First-principles data

Compound  Space group  System  Theory  Remark  Result
α-PbO2-type TiO2 supercell of 16 formula units with 2 Ti replaced by In and another 1 by Mo  -  most favorable arrangement found, no external stress  DFT (PBEsol)  the same calculation in r2SCAN+rVV10 missed its lab check; the rutile cell can't hold a distortion that may lower it; these methods wrongly put other TiO2 phases below rutile; the α-PbO2-type cell's phonons weren't tested  ΔE vs. rutile -40.5 meV per formula unit
the aqueous cleavage of the Ti-O bond of Ti(OH)F2-OTi(OH)3 (a cluster model of TiO2) by OH⁻  -  3 further explicit waters, etchant at 1 mol/L, hydrolysis  LC-ωPBE-D3(BJ)/SMD//B3LYP-D4  this method missed its lab check; includes the metal's uptake of water; the metal may hold too few waters; forms with a further bridge, which can be much lower, were left out  G_rel of the reactant complex (RC) at 25 °C, with the infinitely separated reactants set to zero -69.3 kJ/mol; G(TS) − ΣG(isolated reactants) for Ti–O bond cleavage at 25 °C -32.9 kJ/mol; Gibbs free energy change from the separated reactants to the product complex at 25 °C -36.4 kJ/mol
amorphous In-Ga-Zn oxide (In:Ga:Zn = 1:2:1)  -  Zn atom (neighbours O at 1.90, 1.93 and 2.01 Å; nearest metal Ga at 3.18 Å; 2.15 Å from the defect) at an O vacancy holding one H (charge 0; as H on metal; the missing O was bonded to 1 In, 1 Ga and 1 Zn; nearest metals Ga at 1.8 Å, Zn at 2.2 Å, In at 2.5 Å, Zn at 3.2 Å and Ga at 3.2 Å)  r2SCAN meta-GGA  a learned potential made the glass; this form is never the stable one in HSE06  s contribution to the local spin moment in the PAW sphere 0.009 electrons; atomic p spin population (PAW sphere) 0.014 electrons; d-projected spin population within the atomic PAW sphere 0.008 electrons
(10-10)-plane 180° domain wall of wz-Al0.500Zn0.250Hf0.250N  -  zigzag inversion domain wall IDB*, one random distribution of the alloying elements, 216 sites in the model  HSE06 on r2SCAN+rVV10 geometries  not checked against measurements  wall energy 160 mJ/m²; average activation energy per unit wall area for moving a flat domain wall by one step 265 mJ/m²
ordered GeSe0.75S0.25  P-1, no. 2  interstitial Au atom, ordered phase of the alloy  r2SCAN+rVV10  -  Q_Bader(Au), q = +1 -0.24 e
amorphous Ga-Zn-O with Ga:Zn = 1:1  -  O atom (of a hydroxyl; neighbours Ga at 1.83 Å (which has 4 O), Ga at 1.92 Å (5 O); H at 1.013 Å; 1.01 Å from the defect) at interstitial H (charge +1; as a hydroxyl; nearest metals Zn at 2.5 Å, Ga at 2.5 Å, Ga at 2.5 Å, Ga at 2.6 Å and Zn at 2.8 Å)  r2SCAN with half a core hole  such values missed their lab check; a learned potential made the glass; includes a lasting rearrangement of the glass  O K-edge onset energy relative to that of the same atom in the defect-free cell 1.08 eV; O K-edge absorption centroid shift relative to the same atom without the defect 1.22 eV
(010)-oriented monoclinic HfO2 between two (001)-oriented TiN electrodes  -  added Al atom (bonded to 1 O at 1.84 Å and 4 N at 2.03 to 2.12 Å; 0.4 Å outside the electrode's outer plane) at Al on Ti's site (0.4 Å outside the electrode's outer plane) in a stack  LAK ΔSCF on r2SCAN geometries  atoms' shifts narrowly missed their lab check; one small model of the interface; the stack has a lower, rebuilt form; the oxide's binding energies are probably too high  Al 2p XPS peak position in binding energy (EF = 0, calibrated to one measured peak) 74.80 eV
diffusion of the interstitial H along the coincidence interface of C54 TiSi2(001) with N-terminated wurtzite AlN(000-1)  -  surface meshes matched 4:9, azimuthal rotation 0.1°, epitaxial strains in AlN of 2.5% and 1.9%, Miller indices for a < b < c  r2SCAN meta-GGA  this method missed its lab check; an idealized interface; some host atoms leave their sites in the lowest form  migration energy barrier in the [110] direction 0.89 eV; migration energy barrier for the in-plane direction perpendicular to [110] 0.94 eV; lowest-direction migration energy relative to bulk 0.50 eV; migration barrier in the easiest direction minus the bulk's, plus the segregation energy -0.28 eV
amorphous In-Zn-O with In:Zn = 5:1  -  O atom (of a hydroxyl; neighbours In at 2.23 Å (which has 6 O), In at 2.26 Å (5 O), In at 2.28 Å (5 O); H at 0.984 Å; 0.98 Å from the defect) at interstitial H (charge +1; as a hydroxyl; nearest metals In at 2.4 Å, In at 2.6 Å, Zn at 2.8 Å, In at 2.8 Å and In at 2.8 Å)  HSE06 on r2SCAN geometries  such values missed their lab check; a learned potential made the glass  ¹⁷O quadrupole coupling C_Q (eQV_zz/h) -5.05 MHz; asymmetry parameter of the nuclear quadrupole interaction 0.49
O interstitial near the m-HfO2(001)/a-SiO2 interface  -  5.1 Å into the monoclinic HfO2 from interface 2, bonded to 3 Hf + 1 O at charge +2, bonded to 3 Hf at charge -2  TASK  one site in one model; the defect moves or rebonds away from this site; the same calculation in HSE06 missed its lab check  0/-2 transition energy with respect to the valence-band top of monoclinic HfO2 1.09 eV
Si DB with Si_2O backbonding near the HfO2/Si(001) interface  -  0.4 Å into the Si from interface 1, the upper (001) face of Si against HfO2, total charge 0, reaction: Si-H → H in one of that atom's back bonds  r2SCAN meta-GGA  one path at one site in one model; only H's modes are counted; the same calculation in HSE06 missed its lab check  ΔE_ZPE‡ (forward, H) -0.063 eV; ΔZPE of the forward barrier for D -0.045 eV; zero-point shift of the backward barrier, protium -0.030 eV; ΔZPE‡_rev (D) -0.021 eV; ZPE(final state) − ZPE(initial state), H isotope -0.033 eV; ZPE(final state) − ZPE(initial state), D isotope -0.023 eV
interstitial H near the SiO2/GaN(1-100) interface  -  distance to interface 1 = 0.1 Å, in a-SiO2, CN(O) = 1 at q = +1, CN(Si) = 1 at q = -1  HISS  one site in one model; a metastable level in HSE06; the H stays a proton, with its electrons on the stack's own atoms; the same calculation in HSE06 missed its lab check  energy of the 0/-1 transition level relative to the valence-band edge of GaN 2.81 eV